Simulation summary

| crystal | symmetry | case | theory | remark | result |
|---|---|---|---|---|---|
| MnCu$_{4}$S$_{5}$(100) surface | I$\bar{4}$, no. 82 | t$_{film}$ = 8.1 Å | PBEsol | - | average nearest-neighbor distance ⟨d$_{NN}$⟩ 2.144 Å; geometric slab thickness excluding atomic radii 6.684 Å; shortest nearest-neighbor distance 2.038 Å |
| BaScAuTe$_{3}$(001) surface | P2$_{1}$/m, no. 11 | t$_{film}$ = 9.6 Å | mBEEF | doubtful: it includes the strain energy of another functional's geometry | surface energy per unit area 0.21 J/m2 |
| La$_{8}$Zn(110) surface | I4/mmm, no. 139 | t$_{film}$ = 7.5 Å | vdW-DF | doubtful: it includes the strain energy of another functional's geometry | surface energy per unit area 0.94 J/m2 |
| Hf3Ge2 | P4/mbm | Pt substituting for Ge, 1 in 12 | HSE06 | - | substitutional energy 0.05 eV |
| Mg$_{2}$Rh$_{2}$Al(100) surface | P4/mbm, no. 127 | t$_{film}$ = 12.6 Å | LDA | - | calculated energy gap 0.00 eV |
| TlO$_{3}$Cl | R3m, no. 160 | - | MN15-L | - | calculated largest spacing between adjacent energy levels near the Fermi level 4.812 eV; calculated E$_{LUMO}$ − E$_{HOMO}$ 4.812 eV |
| Zr3Co4Ge2Si2 | Immm | neutral Zr vacancy (12-fold site), 33-atom cell | r²SCAN | - | DOS within ~0.4 eV of E$_{F}$ 0.728 states/eV per atom |
| LaRuIrB$_{2}$ | I$\bar{4}$m2, no. 119 | - | SG4 | - | DOS within ~0.2 eV of E$_{F}$ 0.269 states/eV per atom |
| Sr5Se4Te | I4/m | - | HSE06 | - | calculated energy gap 2.92 eV |
| FrAt | Pm$\bar{3}$m, no. 221 | neutral point defect $\mathrm{Fr_{i}}$, 32 atoms per supercell | RS-DDH | doubtful | net spin magnetisation per cell 1 μ_B |
| TiNb$_{2}$Cu | P4mm, no. 99 | neutral point defect $\mathrm{H_{i}}$, 32-atom cell, chemical potentials of the pure elements | PET-OMat-S (machine-learned potential) | - | ΔE$_{f}$ -0.46 eV |
| Sc$_{3}$Ru$_{2}$Ga | P4/mmm, no. 123 | - | r²SCAN | - | B$_{0}$ 124 GPa |